Simulation summary

Si vacancy migration in cubic NiSi$_{2}$ (space group #225) (self-diffusion, chemical potentials bounded by the elemental phases or spontaneous vacancy formation, competing compounds not considered) was studied in r2SCAN (remark: this method missed its lab check; an upper bound; diffusion in real samples may be far faster), where its activation energy of diffusion with equilibrium vacancies (Ni-rich) equals 1.38 eV and its activation energy of diffusion with equilibrium vacancies (Si-rich) equals 1.55 eV.

A Ga atom (bonded to 4 O; 4.00 Å from the defect) at interstitial H (charge -1; as H on metal; nearest metals Zn at 1.6 Å, Ga at 1.9 Å, Ga at 2.9 Å, Ga at 2.9 Å and Ga at 3.0 Å) in amorphous Ga-Zn oxide (Ga:Zn = 2:1) was studied in r2SCAN (remark: such values missed their lab check; a learned potential made the glass; usually not the lowest form at this charge), where its quadrupole coupling C_Q of ⁷¹Ga equals 20.5 MHz and its field-gradient asymmetry η equals 0.26.

The band of the O-H stretch of OH bonded to Zr (the 3rd highest in wavenumber of 3 such; one mode per cell) at the reacting site before the step Zr-O-H* + HfCl4 → Zr-O-HfCl3* + HCl (earlier: ZrCl4 binds at O-H and loses Cl as HCl, then H2O replaces the grafted group's Cl with OH, releasing HCl (three times)) on α-cristobalite SiO$_{2}$(101) slab bearing 4.9 single silanols (≡Si-OH) per square nanometer of surface (1.6 nm² supercell) was studied in r2SCAN+rVV10, where its mean length of the stretching bonds equals 0.963 Å and its Cartesian force constant between the bond's two atoms (along the bond) equals 49.4 eV/Å².

Within HSE06, a Na$_\text{Cu}$-Zn$_\text{Cu}$ pair in cuprite (Cu$_{2}$O) (most stable geometry for each charge state) (remark: the supercell may bias an open shell's anisotropy; not checked against measurements) is found to have a slope of the formation energy with tensile biaxial strain in the (001) plane (charge 0, minimum over orientations) of -22 meV/%, a slope of the formation energy with tensile biaxial strain in the (001) plane (charge 0, maximum over orientations) of -16 meV/%, a slope of the formation energy with tensile strain under uniaxial stress along [110] (charge 0, minimum over orientations) of -15 meV/% and a slope of the formation energy with tensile strain under uniaxial stress along [110] (charge 0, maximum over orientations) of 0 meV/%.

Within HSE06, the Rh$_\text{Si}$ defect in 3C-SiC (space group #216) (3C polytype, charge -1, spin 1, about Cs symmetry, nucleus: C with 3 Si at 1.84 to 1.87 Å and 1 Rh at 2.02 Å, 2.02 Å from the atom with the most spin, mean of 2 alike) (remark: the ground state is unsure) is found to have a principal ¹³C hyperfine value (smallest in size) of -0.85 MHz, a principal ¹³C hyperfine value (middle in size) of -3.44 MHz, a principal ¹³C hyperfine value (largest in size) of 11.6 MHz and a core-polarization part of the isotropic ¹³C hyperfine coupling of -5.34 MHz.

Within r2SCAN, a Pt$_\text{Si}$-Na$_\text{i}$ pair in Si (in the q = -1 charge state) (remark: such values missed their lab check; the ground state's spin is unsure; one k-point can split like atoms by about 0.3 eV; the frozen core may make Si's shifts 10 to 20% too large) is found to have an initial-state Si 2p binding-energy shift from the perfect crystal (mean over 2 atoms 2.1 Å from the defect's centre) of -0.41 eV, an initial-state Si 2p binding-energy shift from the perfect crystal (one atom 3.1 Å from the defect's centre, the 3rd highest in value of 3 sorts there) of -0.49 eV, an initial-state Si 2p binding-energy shift from the perfect crystal (mean over 2 atoms 3.1 Å from the defect's centre, the 2nd highest in value of 3 sorts there) of -0.25 eV, an initial-state Si 2p binding-energy shift from the perfect crystal (mean over 2 atoms 3.1 Å from the defect's centre, the highest in value of 3 sorts there) of -0.16 eV, an initial-state Si 2p binding-energy shift from the perfect crystal (one atom 3.2 Å from the defect's centre) of -0.81 eV and an initial-state Si 2p binding-energy shift from the perfect crystal (mean over 2 atoms 3.5 Å from the defect's centre) of 0.04 eV.

Within HSE06 on r2SCAN+rVV10 geometries, wurtzite-type GaN with indium substituted on 8.33% of the cation sites ((0001) film, -2% biaxial strain, Ga$_{44}$In$_{4}$N$_{48}$ SQS cell, homogeneous polarization switching via the h-BN-like structure) is found to have a theoretical band gap (at the transition state) of 2.97 eV.

Within ωB97M-V/SMD//B3LYP-D4, H$_{2}$O$_{2}$-mediated Ta–O bond scission in the Ta$_{2}$O$_{5}$ model cluster TaO(OH)$_{2}$-OTaO(OH)$_{2}$ in water without cleavage of the etchant's O–O bond (pathway with the entering group first bound to the metal, at 1 M etchant with 3 more explicit waters) (remark: this method missed its lab check; in ωB97M-V/SMD it lies below a neighboring minimum, so is no barrier from that side; includes the metal's uptake of water; the metal may hold too few waters; forms with a further bridge, which can be much lower, were left out) is found to have a Gibbs energy of the second transition state relative to the separated reactants (H transfer, 25 °C) of -90.8 kJ/mol.